Simulation summary

When ErCuGe in P6<sub>3</sub>mc, hexagonal is calculated with r²SCAN (remark: 4f moments left out), the total magnetic moment per atom is 0.0 Bohr magnetons per atom. We ran r2SCAN+rVV10 on NaNi<sub>2</sub>F<sub>6</sub> in P6<sub>3</sub>/mcm, hexagonal and found that its total magnetic moment per atom is 0.6 Bohr magnetons per atom. When LiLaOS in P4/nmm is calculated with r2SCANh, the total magnetic moment per atom is 0.0 Bohr magnetons per atom. We ran GGA-PBE on RbNiIO6 in P312 and found that its total magnetic moment per atom is 0.0 Bohr magnetons per atom. We ran r²SCAN on ScGa2 in Imma and found that its total magnetic moment per atom is 0.0 Bohr magnetons per atom. We ran r²SCAN on Sr<sub>2</sub>MnRuO<sub>6</sub> in P4/mmm, tetragonal and found that its total magnetic moment per atom is 0.0 Bohr magnetons per atom. When KLiNiP2 in Cmcm is calculated with r²SCAN, the total magnetic moment per atom is 0.0 Bohr magnetons per atom. We ran r2SCAN+rVV10 on Bi<sub>2</sub>O<sub>2</sub>(SeO<sub>3</sub>) in Cc, monoclinic and found that its total magnetic moment per atom is 0.0 Bohr magnetons per atom. When AuLi₂K₃Te₃ in P6₃/mmc, No. 194 is calculated with GGA-PBE, the total magnetic moment per atom is 0.0 Bohr magnetons per atom. When SbICl<sub>2</sub>F<sub>6</sub> in P2/c, monoclinic is calculated with r2SCAN+D4, the total magnetic moment per atom is 0.0 Bohr magnetons per atom. We ran r²SCAN on Ba<sub>3</sub>TaSb<sub>2</sub>As<sub>3</sub> in P6<sub>3</sub>/mcm, hexagonal and found that its total magnetic moment per atom is 0.0 Bohr magnetons per atom. We ran r²SCAN on Ba2ScOsO6 in R-3m and found that its total magnetic moment per atom is 0.0 Bohr magnetons per atom. When WFeP in Pnma is calculated with GGA-PBE, the total magnetic moment per atom is 0.0 Bohr magnetons per atom. When anti-CdCl2-type Cs<sub>2</sub>O is calculated with r2SCAN+rVV10, the total magnetic moment per atom is 0.0 Bohr magnetons per atom. When ZnHfN2 in P3m1 is calculated with HSE, the total magnetic moment per atom is 0.0 Bohr magnetons per atom. When Cu<sub>5</sub>Mn<sub>4</sub>F<sub>18</sub> in C2, monoclinic is calculated with r²SCAN, the total magnetic moment per atom is 0.6 Bohr magnetons per atom. We ran r²SCAN on Li4Pd2PbGe in I-42d and found that its total magnetic moment per atom is 0.0 Bohr magnetons per atom. When Be<sub>2</sub>BPS<sub>6</sub> in C2, monoclinic is calculated with HSEsol, the total magnetic moment per atom is 0.0 Bohr magnetons per atom. We ran HSE06+D3 on (PH<sub>3</sub>F)(BF<sub>4</sub>) in R3, rhombohedral and found that its total magnetic moment per atom is 0.0 Bohr magnetons per atom. When pyrite-type ZnSe<sub>2</sub> in Pa-3, cubic is calculated with GGA-PBE, the total magnetic moment per atom is 0.0 Bohr magnetons per atom. When Y<sub>2</sub>ReIr<sub>3</sub>B<sub>4</sub> in C2, monoclinic is calculated with GGA-PBE, the total magnetic moment per atom is 0.0 Bohr magnetons per atom. We ran GGA-PBE on TiV<sub>2</sub>B<sub>6</sub> in R-3m, rhombohedral and found that its total magnetic moment per atom is 0.0 Bohr magnetons per atom. When Nb<sub>4</sub>N<sub>5</sub> in I4/m, tetragonal is calculated with r²SCAN, the total magnetic moment per atom is 0.0 Bohr magnetons per atom. When TmMgPd<sub>2</sub>H<sub>3</sub> in R-3m, rhombohedral is calculated with r²SCAN (remark: 4f moments left out), the total magnetic moment per atom is 0.0 Bohr magnetons per atom.